{"compound": "Sc5GeS4", "system": "(110) film, about 12 Å thick ({210} on the underlying cubic axes)", "method": "PBEsol", "density of electronic states g(E) within roughly 0.2 eV on either side of the Fermi level [states/eV per atom]": 0.477}
{"compound": "UReB4", "space_group": "Cmmm", "system": "(010) surface, 13.9 Å film", "method": "rVV10+SOC", "density of electronic states g(E) within roughly 0.2 eV on either side of the Fermi level [states/eV per atom]": 0.788}
{"compound": "Sr2Sn2Bi", "system": "(110)-oriented film, thickness t ≈ 9 Å (ordered-cell indices)", "method": "r2SCAN", "density of electronic states g(E) within roughly 0.2 eV on either side of the Fermi level [states/eV per atom]": 0.564}
{"compound": "La3Cu2Sn2", "space_group": "Immm", "system": "(100) surface, 8.8 Å film", "method": "r2SCAN", "density of electronic states g(E) within roughly 0.2 eV on either side of the Fermi level [states/eV per atom]": 0.706, "spin polarization near E_F [%]": 34.88, "largest local spin magnetic moment μ_spin [μB]": 0.210}
{"compound": "MgPtAs", "space_group": "F-43m", "system": "(110) surface, 10.7 Å film", "method": "vdW-DF-cx", "density of electronic states g(E) within roughly 0.2 eV on either side of the Fermi level [states/eV per atom]": 0.354}
{"compound": "trigonal MnSeTe", "space_group": "P3m1", "method": "rVV10", "density of electronic states g(E) within roughly 0.2 eV on either side of the Fermi level [states/eV per atom]": 0.472, "average v_F [10⁵ m/s]": 3.813, "spin polarization near E_F [%]": 34.21, "largest local spin magnetic moment μ_spin [μB]": 3.155, "MAE per atom (> 0 for easy axis) [meV per atom]": 0.434, "magnetocrystalline anisotropy constant K (K > 0 for an easy axis) [MJ/m³]": 2.899}
{"compound": "Ba2Pt3", "system": "(110)-oriented film, roughly 7 Å in thickness, outermost Pt sites occupied by Pd", "method": "rev-vdW-DF2", "density of electronic states g(E) within roughly 0.2 eV on either side of the Fermi level [states/eV per atom]": 0.457}
{"compound": "VNi2Al", "space_group": "Fm-3m", "method": "HSE06", "density of electronic states g(E) within roughly 0.2 eV on either side of the Fermi level [states/eV per atom]": 0.449, "average v_F [10⁵ m/s]": 4.383}
{"compound": "MgScPt", "space_group": "Pnma", "system": "(001) surface, 8.3 Å film", "method": "v2-sregTM", "density of electronic states g(E) within roughly 0.2 eV on either side of the Fermi level [states/eV per atom]": 0.659}
{"compound": "cobalt metal", "system": "(0001)-oriented film, roughly 15 Å in thickness, outermost Co sites occupied by Fe", "method": "PBEsol", "density of electronic states g(E) within roughly 0.2 eV on either side of the Fermi level [states/eV per atom]": 0.908, "spin polarization near E_F [%]": -62.84, "largest local spin magnetic moment μ_spin [μB]": 2.885}
{"compound": "Mg3Y3Au2Cu", "space_group": "P-62m", "system": "(10-10) surface, 6.5 Å film", "method": "HSE06", "density of electronic states g(E) within roughly 0.2 eV on either side of the Fermi level [states/eV per atom]": 0.690}
{"compound": "BaIn4Ge2", "space_group": "P42/mnm", "system": "(001) surface, 11.2 Å film", "method": "PBEsol", "density of electronic states g(E) within roughly 0.2 eV on either side of the Fermi level [states/eV per atom]": 0.482}